Crystal	Symmetry	Case	Theory	Remark	Result	measured
Ba4PdSn11O16	Pm	(001) surface	DFT-r2SCAN	-	specific surface energy 0.4 J m-2	-
In3Ni2	P-3m1	(02-21)-oriented surface, spin polarisation off	DFT-r2SCAN	-	work function 4.3 eV	-
In4Ba3O9	R32	-	DFT-r2SCAN	-	net magnetization 0.0 Bohr magnetons per atom	-
Cd2PdCa	Pnma	-	DFT-r2SCAN	-	density ρ 6.90 g/cm^3; energy above the convex hull of competing phases -15 meV/atom; cohesive energy 2.61 eV/atom; electronic DOS g(EF) 0.48 per eV per atom	-
BaCN2	R-3c	-	DFT-r2SCAN	-	shear modulus of elasticity 9 GPa; Young's modulus E 25 GPa	-
Cu2Ni3La	P6/mmm	(21-32)-oriented surface, spin polarisation off	DFT-PBEsol	-	work function 3.9 eV	-
ScBi23Ge2O40	P1	-	r²SCANh	-	V/N 16 Å^3/atom	-
MgBa2O3	C2/c	-	DFT-r2SCAN	-	equilibrium crystal shape (ECS) elongation 1.077; equilibrium morphology flatness 1.13; proportion of the equilibrium particle surface occupied by the dominant facet type 25 %; area-weighted mean surface energy from the Wulff construction 0.74 J m-2; formation energy at a particle size of 5 nm -2.694 eV/atom; sphericity of the equilibrium crystal shape 0.92	-
WCsN2	Fd-3m	-	r²SCANh	-	density ρ 6.95 g/cm^3	-
CdLi2GeS4	Pmn21	-	DFT-r2SCAN	-	density ρ 3.19 g/cm^3; energy above the convex hull of competing phases -10 meV/atom; cohesive energy 3.48 eV/atom	-
FeZrP	Pnma	-	DFT-r2SCAN	-	site magnetic moment (max.) 2.31 μ_B; saturation magnetisation μ_0M_s 0.00 T; absolute value of the spin polarization at EF 0.00 %; E(lowest non-FM order) − E(FM) -73 meV per magnetic atom	-
Gd3Zn11	Immm	(100) surface	DFT-r2SCAN	-	specific surface energy 1.2 J m-2	-
Cd3TeS2	Cc	-	r²SCAN+rVV10	-	density ρ 5.25 g/cm^3; energy above the convex hull of competing phases 21 meV/atom; cohesive energy 2.78 eV/atom	-
Al2FeB2	P4/mbm	-	DFT-r2SCAN	-	E_form -0.1 eV/atom	-
Nb2CaO4	Pbcm	-	DD-r²SCANH with spin-orbit coupling	-	smallest vertical gap relative to the band gap Eg, both from DD-r2SCANH 0.23 eV	-
Zr5Si4	Pnma	-	DFT-r2SCAN	-	density ρ 5.66 g/cm^3; energy above the convex hull of competing phases 8 meV/atom; cohesive energy 6.18 eV/atom; electronic DOS g(EF) 0.43 per eV per atom	Zr5Si4 (P41212): density 5.682 g/cm³ (X-ray)
Ta3C	R-3m	Ge at infinite dilution	DFT-r2SCAN	-	solution energy of Ge on the C site 2.96 eV; ΔH_sol(Ge on C site) at saturation 4.27 eV; volume change per Ge atom substituting for C 13.0 Å³	-
Al5Cu	P4/mmm	-	DFT (LDA)	-	V/N 15 Å^3/atom	-
Sc3Sb2S	Immm	-	DFT-r2SCAN	-	computed bandgap energy 0.0 eV	-
BeHf4N2	Cmcm	-	DFT-r2SCAN	-	shear modulus of elasticity 131 GPa; Young's modulus E 321 GPa	-
Nb3As	P42/n	(120)-oriented surface	r²SCAN+rVV10	-	specific surface energy 2.3 J m-2	-
Ta3B2	P4/mbm	(221)-oriented surface	DFT-PBEsol	-	specific surface energy 3.7 J m-2	-
Bi2O5S	P1	-	r²SCAN+rVV10	-	density ρ 7.82 g/cm^3; energy above the convex hull of competing phases 106 meV/atom; cohesive energy 4.18 eV/atom	-
SnZn2S4	I-4	-	DFT-r2SCAN	-	conduction-band effective mass 0.26 m₀	-
Zr2Fe3Al	P63/mmc	(10-11) surface	DFT-r2SCAN	-	specific surface energy 2.4 J m-2	-
Al2CuZr	P4/mmm	-	DFT-r2SCAN	-	density ρ 5.34 g/cm^3; cohesive energy 4.64 eV/atom; electronic DOS g(EF) 0.356 per eV per atom	-
Pd6S	P-31c	-	RPBE	on (11−22)	areal double-layer capacitance Cdl from DFT-RPBE 14.6 μF/cm²; potential of zero charge (RPBE) 0.04 V	-
Al2TbSi2	P-3m1	-	DFT-r2SCAN	-	density ρ 4.46 g/cm^3; energy above the convex hull of competing phases -9 meV/atom; electronic DOS g(EF) 0.31 per eV per atom	-
Ti2CBi	P63/mmc	(0001) surface	DFT-r2SCAN	-	specific surface energy 0.8 J m-2	-
Sn3La6N2	I4/mmm	-	DFT-r2SCAN	-	density ρ 6.13 g/cm^3; energy above the convex hull of competing phases -9 meV/atom; cohesive energy 5.06 eV/atom; electronic DOS g(EF) 0.14 per eV per atom	-
Be2Ni7Er3	R-3m	(01-15)-oriented surface, spin polarisation off	DFT-r2SCAN	-	specific surface energy 1.9 J m-2	-
perovskite InBiO3	Pna21	-	DD-r²SCANH with spin-orbit coupling	-	computed bandgap energy 4.3 eV	-